gaseous MnH(CO)5, name: pentacarbonylhydridomanganese by r2SCAN-D4//ωB97X-D3(BJ) (remark: not checked against measurements) -> AEA 0.72 eV, anion vertical electron detachment energy (VEDE) 2.25 eV